{"formula": "Zr2Ti3Si4", "sg": "P2_1/c, no. 14", "xc": "MS-PBEl", "remark": "doubtful: it includes the strain energy of another functional's geometry", "ΔEf [eV atom⁻¹]": -0.89}
{"formula": "Ga2Al2AsSb3", "sg": "Fmm2, no. 42", "case": "ordered Amm2 structure", "xc": "r²SCAN", "ΔEf [eV atom⁻¹]": -0.30}
{"formula": "GaIn3AlN5", "sg": "Imm2, no. 44", "xc": "HSE06", "ΔEf [eV atom⁻¹]": -0.30}
{"formula": "BeCdSnSiP4", "sg": "I-4, no. 82", "xc": "MACE-MPA-0 (machine-learned potential)", "ΔEf [eV atom⁻¹]": -0.19}
{"formula": "WHf2SSe5", "sg": "Cm, no. 8", "xc": "MACE-MPA-0 (machine-learned potential)", "remark": "doubtful: it includes the strain energy of another functional's geometry", "ΔEf [eV atom⁻¹]": -1.01}
{"formula": "In2AsAl2P5", "sg": "I-4m2, no. 119", "xc": "HSE06", "remark": "doubtful: it includes the strain energy of another functional's geometry", "ΔEf [eV atom⁻¹]": -0.27}
{"formula": "Rb4Ni7Sn2", "sg": "R-3m, no. 166", "xc": "GGA-PBE", "ΔEf [eV atom⁻¹]": 0.31}
{"formula": "Cs2RbFeF6", "sg": "I4/m, no. 87", "case": "FM state", "xc": "GGA-PBEsol", "ΔEf [eV atom⁻¹]": -2.63}
{"formula": "ZrGe3", "sg": "Cmcm, no. 63", "xc": "GGA-PBEsol", "ΔEf [eV atom⁻¹]": -0.47}
{"formula": "La3Y2ScO9", "sg": "P3m1, no. 156", "xc": "HSE06", "ΔEf [eV atom⁻¹]": -3.57}
{"formula": "PbCdSe2", "sg": "Pmc2_1, no. 26", "xc": "r²SCAN", "ΔEf [eV atom⁻¹]": -0.61}
{"formula": "tin monotelluride", "sg": "I4/mmm, no. 139", "experiment": "SnTe (NaCl structure (B1), Fm-3m): formation enthalpy -0.317 eV/atom (298 K)", "xc": "HSE06", "remark": "doubtful: it includes the strain energy of another functional's geometry", "ΔEf [eV atom⁻¹]": -0.21}
{"formula": "ordered Ge0.375Si0.625", "sg": "Pmm2, no. 25", "xc": "vdW-DF3-opt1", "remark": "doubtful: it includes the strain energy of another functional's geometry", "ΔEf [eV atom⁻¹]": 0.01}
{"formula": "W2Fe3As", "sg": "P63/mmc", "xc": "r²SCAN", "remark": "doubtful", "ΔEf [eV atom⁻¹]": 0.06}
{"formula": "NdCuAl", "sg": "P-62m, no. 189", "xc": "GGA-PBEsol", "ΔEf [eV atom⁻¹]": -0.35}
{"formula": "Ta4NbGa3", "sg": "I4/mmm, no. 139", "xc": "MACE-MPA-0 (machine-learned potential)", "ΔEf [eV atom⁻¹]": -0.14}
{"formula": "MgCu2Cl6", "sg": "C2/m, no. 12", "xc": "r²SCAN+rVV10", "ΔEf [eV atom⁻¹]": -1.24}
{"formula": "Pd3TeSe5", "sg": "R3, no. 146", "xc": "rev-vdW-DF2", "ΔEf [eV atom⁻¹]": -0.31}
{"formula": "C4H6N6S3", "sg": "C2/c, no. 15", "xc": "SevenNet-0+D3(BJ) (machine-learned potential)", "ΔEf [eV atom⁻¹]": -0.05}
{"formula": "C5N4", "sg": "R3c, no. 161", "xc": "optB88-vdW", "ΔEf [eV atom⁻¹]": 0.68}
{"formula": "MoNi3Co2", "sg": "P-6m2, no. 187", "xc": "vdW-DF-C09", "remark": "doubtful: it includes the strain energy of another functional's geometry", "ΔEf [eV atom⁻¹]": 0.12}
{"formula": "Cd2Pb3S3Se2", "sg": "Imm2, no. 44", "xc": "PET-OMat-S (machine-learned potential)", "ΔEf [eV atom⁻¹]": -0.51}
{"formula": "Sr2Au10AlGa", "sg": "P-4m2, no. 115", "xc": "GGA-PBEsol", "ΔEf [eV atom⁻¹]": -0.46}
{"formula": "ZnIn3AsSe4", "sg": "P1, no. 1", "case": "ordered, space group P1, 44% unlike pairs", "xc": "GGA-PBEsol", "ΔEf [eV atom⁻¹]": -0.47}
{"formula": "HfCr3C2N2", "sg": "C2/m, no. 12", "xc": "MS-PBEl", "remark": "doubtful: it includes the strain energy of another functional's geometry", "ΔEf [eV atom⁻¹]": -0.18}
{"formula": "Sc4TiAsTe2", "sg": "P2/m", "xc": "PET-OMat-S (machine-learned potential)", "remark": "not the ground state", "ΔEf [eV atom⁻¹]": -0.63}
{"formula": "tetragonal caesium perrhenate", "sg": "I4_1/amd, no. 141", "experiment": "CsReO4 (Pnma): formation enthalpy -1076 kJ/mol (298 K)", "xc": "GGA-PBEsol", "ΔEf [eV atom⁻¹]": -1.86}
{"formula": "ScInS3", "sg": "Cmc2_1, no. 36", "xc": "r²SCAN", "remark": "doubtful: it includes the strain energy of another functional's geometry", "ΔEf [eV atom⁻¹]": -1.44}
{"formula": "BiPTe2S4", "sg": "P1, no. 1", "xc": "RPA@r²SCAN", "remark": "doubtful: it includes the strain energy of another functional's geometry", "ΔEf [eV atom⁻¹]": -0.19}
{"formula": "MgNbFeAl", "sg": "F-43m, no. 216", "xc": "HSE06", "ΔEf [eV atom⁻¹]": 0.26}
{"formula": "Ba6Ni5Se15", "sg": "R32, no. 155", "xc": "GGA-PBEsol", "ΔEf [eV atom⁻¹]": -0.97}
{"formula": "Mo17O47", "sg": "P2/m", "xc": "GGA-PBEsol", "remark": "doubtful", "ΔEf [eV atom⁻¹]": -2.02}